Calculated properties

DFT-r2SCAN gives the (20-21) CrRu3 surface [No. 194] a γ_surf of 2.79 J m-2.